Simulation summary

cubic perovskite CsCdF3 (Pm-3m) | r2SCAN (remark: without LO-TO splitting) | highest zone-center phonon 386 cm-1
CoPd (P4/mmm, #123) | PBEsol | formation energy 0.1 eV/atom
O₈Si₃Sn (Cmmm, #65), [010]–[001] shear strain: +1.12% | GLLB-SC | hole mass (harmonic mean over directions) 1.863 m_e
GeSi₅ (P31m, #157) | HSE03 | calculated smallest direct gap 1.246 eV
AuCd₄Li₂Zn (R3m, #160) | PBE | formation energy -0.2 eV/atom
HfN₂Nb (P4/mmm, #123), in the unit cell of HfZrN₂ | PBEsol | density of states within about 0.2 eV of the Fermi level 0.458 states/eV per atom | shear modulus (Hill average) 137.3 GPa | Young's modulus (Hill average) 345.8 GPa | elastic constant C11 415.2 GPa | elastic constant C12 202.6 GPa | elastic constant C13 102.2 GPa
Al₆CoPt₃ (P3m1, #156), (0001) in-plane biaxial strain of +2.4% | PBEsol | calculated band gap 0.0 eV
GeSn₂Zr₃ (Cm, #8) | r2SCAN | density 7.360 g/cm³ | mean distance to the nearest neighbour 2.824 Å | lattice constant a 10.82 Å | lattice constant b 4.143 Å | lattice constant c 5.886 Å | β of the conventional cell 93.71 °
CaF₅Fe (P2₁/c, #14) | r2SCAN | largest spin moment on one atom 4.280 μB
HgZn3Te4 (P3m1) | optB88-vdW | volume 32 Å³/atom
NTi, in the unit cell of VN | PBE | bulk modulus 406 GPa [experimental value: unstrained NTi (Fm-3m): bulk modulus = 292 GPa]
Se₂Ta, freestanding sheet | MS2 | work function 5.5 eV
Ag4Cr3NiO8 (P2/m) | PBE+U | largest spin moment on one atom 2.960 μB
Hf₂N₅Ti₂V (I4mm, #107) | PET-OMat-S (machine-learned potential) | formation energy -1.6 eV/atom
rock-salt LaSe (Fm-3m), at 6 GPa | MS2 (remark: without LO-TO splitting) | highest zone-center phonon 207 cm-1
MgAg2SiS4 (Pmn21) | PBE | bulk modulus 55 GPa